First-principles data

| Compound | Case | Functional | Remark | Difference in vacancy-mediated diffusion activation energy from Nb self-diffusion, taken as barrier difference less vacancy binding energy [eV] |
|---|---|---|---|---|
| substitutional sodium on an niobium site in a-Ni60Nb40 | average over sites | RPBE on r²SCAN geometries | the same calculation in r2SCAN missed its lab check; a learned potential made the glass; only 1 site gave a value; sites were chosen for an easy hop of the host's atom | -0.56 |